When the (110) surface of Pd2In (C2/m) (7.4 Å film) is calculated with BEEF-vdW (remark: doubtful: it includes the strain energy of another functional's geometry), the surface energy is 1.27 J/m².
When cadmium telluride(001) (Pnma, orthorhombic) (15.3 Å thin film) is calculated with DFT-HSE06, the surface energy is 0.10 J/m².
We ran SevenNet-l3i5 (machine-learned potential) on CaCo4In6(001) (I-42m, tetragonal) (9.5 Å thin film) and found that its surface energy is 0.69 J/m².
When CsAu2F7(001) (C2/c, monoclinic) (12.6 Å thin film) is calculated with vdW-DF3-opt1 (remark: doubtful: it includes the strain energy of another functional's geometry), the surface energy is 0.16 J/m².
We ran DFT-PBEsol on W2MoCo3(110) (Pmm2, orthorhombic) (6.4 Å thin film) and found that its surface energy is 2.86 J/m².
We ran DFT-HSE06 on FeIr2Ni8(110) (C2/m, monoclinic) (10.3 Å thin film) (remark: doubtful: it includes the strain energy of another functional's geometry) and found that its surface energy is 2.27 J/m².
When CaRh2Al2(100) (P4/nmm, tetragonal) (4.3 Å thin film) is calculated with DFT-PBEsol, the surface energy is 1.36 J/m².
When Li2TeS3(010) (P21/c, monoclinic) (17.0 Å thin film) is calculated with DFT-PBEsol, the surface energy is 0.46 J/m².
When TiMo8(010) (C2/m, monoclinic) (4.4 Å thin film) is calculated with DFT-r2SCAN, the surface energy is 2.90 J/m².
We ran PET-MAD-S 1.6 (machine-learned potential) on Ti2Co(100) (I4/mcm, tetragonal) (5.8 Å thin film) and found that its surface energy is 2.43 J/m².
When Ti3ZnN(10-10) (P63/mmc, hexagonal) (9.8 Å thin film) is calculated with PET-OMAD-S (machine-learned potential), the surface energy is 1.74 J/m².
When the (100) surface of Ag2HgGeTe4 (I-42m) (6.3 Å film) is calculated with DFT-PBEsol, the surface energy is 0.39 J/m².
We ran DFT-HSE06 on Cd3SeTe2(010) (Cc, monoclinic) (20.2 Å thin film) and found that its surface energy is 0.27 J/m².
We ran SOGGA on Nb2V2C3(001) (C2/m, monoclinic) (14.9 Å thin film) (remark: doubtful: it includes the strain energy of another functional's geometry) and found that its surface energy is 2.63 J/m².
When SrCeN2(11-20) (R-3m, rhombohedral) (10.8 Å thin film) is calculated with DFT-r2SCAN, the surface energy is 1.29 J/m².
When Ba2OHI(100) (C2/m, monoclinic) (6.1 Å thin film) is calculated with DFT-PBEsol, the surface energy is 0.32 J/m².